Computed values

crystal, system, functional, remark, result
scission of surface-bound CH2NH into surface-bound CH2 and NH on Ni(111), -, optB88-vdW//rev-vdW-DF2, not checked against measurements, reaction energy with each species adsorbed separately -0.47 eV
"silanol-terminated SiO2(101) in the α-cristobalite structure, α_OH = 4.9 OH/nm² (single silanols only)", "reaction O-Sn(NMe2)3* → O-SnH(NMe2)2* + MeN=CH2 (β-hydride elimination; following O-H* + Sn(NMe2)4 → O-Sn(NMe2)3* + HNMe2; the grafted Sn is bonded to one O of the surface), in-plane supercell area 1.63 nm²", rev-vdW-DF2//r2SCAN+rVV10, not checked against measurements; other bonds change too, reaction energy with products at infinite separation 1.27 eV; pre-desorption reaction energy (to adsorbed products) 0.40 eV; desorption energy of the volatile product 0.87 eV
step from cyclo[C(C(CH)(CH3))CHCHC(CH3)CHCH]* and O* (initial state) to cyclo[C(C(CH)(CH3))CHCHC(CH2)CHCH]* and OH* (final state) on the Ru(10-11) facet, -, RPBE//rev-vdW-DF2, not checked against measurements, reaction energy with each species adsorbed separately 0.30 eV
reaction Mo(C6H6)2* + O* → Mo(C6H6)* + cyclo[CH(O)CHCHCHCHCH]* on Mo(321), -, optB88-vdW//rev-vdW-DF2, this method puts whole depositions too far uphill, reaction energy with each species adsorbed separately 0.40 eV
surface dissociation step CH3C(CH2)OH* + * → CH3C(CH)OH* + H* on Co/Si-terminated CoSi2(110), -, r2SCAN+rVV10//rev-vdW-DF2, not checked against measurements, reaction energy with each species adsorbed separately 0.05 eV
surface dissociation step CH3C* + * → CH2C* + H* on Co/Si-terminated CoSi(100), -, optB88-vdW//rev-vdW-DF2, not checked against measurements, reaction energy with each species adsorbed separately 0.41 eV
Si(100)-(2×1):H with one H per dimer atom, "reaction Si-H* + MoO2Cl2 → Si-Cl* + MoHO2Cl, in-plane cell area 1.18 nm²", rev-vdW-DF2//r2SCAN+rVV10, not checked against measurements, reaction energy from the separated reactants to the adsorbed products 0.10 eV; energy of the separated products relative to the separated reactants 0.50 eV; ΔE_des (gaseous product) 0.40 eV
CH2C(O)CHNCH2O* dissociation to CH2NCHC(CH2)O* + O* at the (111) surface of copper, -, r2SCAN+rVV10//rev-vdW-DF2, not checked against measurements, reaction energy with each species adsorbed separately 0.44 eV
bare tungsten(110), "reaction MoO2Cl2 → MoOCl2* + O* at a full inhibitor layer of 3-hexyne (bound by hexyne → C6H9* + ½ H2; 3.4 per nm²), in-plane cell area 1.48 nm²", optB88-vdW//r2SCAN+rVV10, not checked against measurements, reaction energy from the separated reactants to the adsorbed products -2.86 eV
reaction CH3CH2OH* + Cl* → CH3CH2O* + HCl* on the Rh(111) surface, -, rev-vdW-DF2, not checked against measurements, reaction energy with each species adsorbed separately 1.28 eV
SiBr2* dissociation into SiBr* and Br* on the Si-terminated C49-TiSi2(021) surface (a < c < b), -, r2SCAN+rVV10//rev-vdW-DF2, not checked against measurements, reaction energy with each species adsorbed separately -0.84 eV
surface dissociation step CH2NCH* + * → CH2NC* + H* on Ni/Si-terminated NiSi(111), -, rev-vdW-DF2, not checked against measurements, reaction energy with each species adsorbed separately 0.12 eV